compound  case  theory  remark  initial-state In 1s core-level shift (CLS) from the mean In binding energy in the defect-free film [eV]  defect-induced initial-state shift in the In 1s binding energy of the same atom [eV]
amorphous In-Zn oxide (In:Zn = 1:2)  In atom (bonded to 6 O; 2.85 Å from the defect) at interstitial H (charge -1; as a hydroxyl; nearest metals In at 2.5 Å, In at 2.6 Å, In at 2.8 Å, In at 2.9 Å and In at 3.3 Å)  DFT-r2SCAN  not checked against measurements; a learned potential made the glass; metals trap two of the electrons, and in HSE06 such forms are almost never as stable as charge +1; includes a lasting rearrangement of the glass; without the cell's charged background, about 0.2 eV higher per unit of positive charge; with the core hole its sign may differ  0.14  0.17
amorphous In-Zn mixed oxide with a molar In-to-Zn ratio of 5:1  In atom (bonded to 5 O and 1 H; to 6 O without the defect; 1.97 Å from the defect) at an O vacancy holding one H (charge -1; as H on metal; the missing O was bonded to 4 In; nearest metals In at 2.0 Å, In at 2.2 Å, In at 2.3 Å, In at 2.4 Å and Zn at 3.3 Å)  DFT-r2SCAN  not checked against measurements; a learned potential made the glass; it may ionize in a larger cell; metals trap two of the electrons, and in HSE06 such forms are almost never as stable as charge +1; without the cell's charged background, about 0.2 eV higher per unit of positive charge; with the core hole its sign may differ  -0.06  0.08